Calculated properties

| Crystal | System | Functional | Remark | Acceptor ionization energy (0/−) [eV] | Transition level ε(0/−) measured down from the CBM [eV] |
|---|---|---|---|---|---|
| melt-quenched amorphous O-Hf (33.3 at.% Hf, balance O) | cerium dopant on a hafnium site, mean over sites | HSE06 | this method failed its lab check; a learned potential made the glass | 3.24 | 2.38 |